{"compound": "RuInSe4", "space_group": "P21/c", "method": "MACE-MPA-0 (machine-learned potential)", "remark": "doubtful: it relaxed to a cell whose proportions differ from the given one's by over 8%", "lowest optical phonon at the zone centre (negative if imaginary) [cm⁻¹]": 37.74}
{"compound": "C9H11NO3", "space_group": "P1, no. 1", "method": "DD-r2SCANH", "theoretical smallest direct gap [eV]": 6.376}
{"compound": "PbMg2SeTe2", "space_group": "Cm", "method": "DFT (r2SCAN)", "mean distance from the Mg site to its 4 nearest neighbours [Å]": 2.717}
{"compound": "Sr2PtHg", "space_group": "R3m, no. 160", "method": "DFT (r2SCAN)", "remark": "doubtful", "mean Fermi velocity [10⁵ m/s]": 5.282}
{"compound": "Sr2Au6Sn", "space_group": "C2/m, no. 12", "method": "DFT-PBEsol", "remark": "without LO-TO splitting", "highest zone-center phonon [cm⁻¹]": 176}
{"compound": "Zn2GeVAs4", "space_group": "I-42m", "method": "PBEsol+SOC", "remark": "not the ground state", "magnetic moment [μB per atom]": 0.12}
{"compound": "Ta3WC4", "space_group": "Pm-3m, no. 221", "method": "optB88-vdW", "density of states within about 0.2 eV of the Fermi level [states/eV per atom]": 0.365}
{"compound": "V5CuSi2", "space_group": "P-4m2, no. 115", "method": "DFT (r2SCAN)", "formation energy [eV per atom]": -0.36}
{"compound": "Ti4MoCu3", "space_group": "P4/mmm, no. 123", "system": "uniaxial strain ε = -1.6% along [100]", "method": "DFT (r2SCAN)", "density of states within about 0.2 eV of the Fermi level [states/eV per atom]": 0.786, "spin polarisation near the Fermi level [%]": 1.89, "largest spin moment on one atom [μB]": 0.756, "energy relative to the unstrained cell [meV/atom]": 1.736, "uniaxial stress, positive in tension [GPa]": -1.896}
{"compound": "InGaP2", "space_group": "P3m1, no. 156", "system": "(0001) biaxial strain, ε = -1.5%", "method": "MACE-MPA-0 (machine-learned potential)", "volume [Å³ per atom]": 23.4}
{"compound": "SrCo2SiGe", "space_group": "I4mm", "system": "on the lattice of SrRh2SiGe", "method": "DFT (LDA)", "density of states within about 0.2 eV of the Fermi level [states/eV per atom]": 0.724, "spin polarisation near the Fermi level [%]": 21.70, "largest spin moment on one atom [μB]": 0.277}
{"compound": "HfCuGa", "space_group": "Pnma, no. 62", "method": "MS-B86bl", "remark": "doubtful: it includes the strain energy of another functional's geometry", "formation energy [eV per atom]": -0.45}